DFT results

r2SCAN gives titanium molybdenum germanide (TiMoGe₄) (C2/m, monoclinic) a ρ(300 K) of 17.2 uOhm cm.
rev-vdW-DF2 predicts that Rh3Al2In (P4/mmm) has a density of states within about 0.2 eV of the Fermi energy of 0.293 states/eV per atom.
PBEsol gives NbFe4 (I4/mmm) a wavenumber of the lowest-lying optical phonon at the Brillouin zone centre (negative if imaginary) of 140.2 cm^-1.
PBEsol predicts that TiSiC₂ (P3m1, trigonal) has a Debye temperature from elastic constants of 684.2 K.
r2SCAN predicts that the Mo-Ru compound Mo₂Ru (I4/mmm, tetragonal) has an atomic volume of 15.2 Å³ per atom.
r2SCAN+D3(BJ) predicts that the Ir-Rh-Cu compound Ir₂Rh₂Cu (Cm, monoclinic) has a theoretical bandgap energy of 0.00 eV.
r2SCAN+rVV10 gives Hf2Sn (Cmmm) (+1% biaxial strain in the (100) plane) an atomic volume of 21.4 Å³ per atom.
r2SCAN+D3(BJ)+SOC gives Ba3SrNb2O9 (P-3m1) a theoretical E_g^dir of 3.508 eV.
PET-OMAD-S (machine-learned potential) gives CsPSSe2 (Immm) (+1.6% uniaxial strain along [100]) an elastic strain energy of 0.674 meV per atom and a stress along the uniaxial loading direction (positive for tension) of 0.399 GPa.
r2SCAN gives the La-Y-Cu-Al compound LaYCu₂Al₆ (Amm2, orthorhombic) (in the LaYCu₂In₆ lattice) a theoretical bandgap energy of 0.00 eV.
HISS predicts that Nb2Ti3Ir (R-3m) (remark: without LO-TO splitting) has a maximum zone-center phonon frequency (no LO-TO splitting) of 453 cm^-1.
rev-vdW-DF2 predicts that NaBaAgSnS₄ (I-4, tetragonal) has an atomic volume of 25.9 Å³ per atom.
r2SCAN predicts that sodium iron lead oxide (NaFePb₂O₆) (R3, rhombohedral) has an atomic volume of 13.0 Å³ per atom.
HSE06 predicts that AgBSe₂ (Cc, monoclinic) (pressurized to 2 GPa) (remark: without LO-TO splitting) has a maximum zone-center phonon frequency (no LO-TO splitting) of 835 cm^-1.
PBEsol+DMFT predicts that TiCrSe2 (P-31m) has a max. long-lived d moment (PM state) of 3.777 μ_B and a maximum short-time (τ = 0) d-shell moment of 3.963 μ_B.
LDA predicts that aluminum antimonide (P4₂/mnm, tetragonal) (under uniaxial strain of -1.5% in the [110] direction, other dimensions fixed) has an elastic strain energy of 1.528 meV per atom and a stress along the uniaxial loading direction (positive for tension) of -1.084 GPa.